Calculated properties

[SevenNet-l3i5 (machine-learned potential)] 1T-platinum diselenide in P-3m1, neutral N at an interstitial site, 27-atom cell, Se-rich (remark: doubtful: it includes the strain energy of another functional's geometry): formation energy = 2.94 eV
[BEEF-vdW] CdZnO2 (cadmium zinc oxide) in Cmc2_1, (010)-oriented surface, 19.0 Å film (remark: doubtful: it includes the strain energy of another functional's geometry): surface energy = 1.06 J/m2